Simulation summary

## zinc-blende GaP, substitutional Cr on the Ga site, charge 0, spin 3/2, about C3v symmetry, nucleus: P with 3 Ga at 2.35 to 2.38 Å and 1 Cr at 2.36 Å, 2.36 Å from the atom with the most spin, mean of 3 alike
r²SCAN on HSE06 geometries results
remark: the isotropic part lacks core polarization
isotropic ³¹P hyperfine coupling constant: -57.5 MHz
³¹P dipolar HFC A_dip (A∥ = A_iso + 2A_dip): -11.0 MHz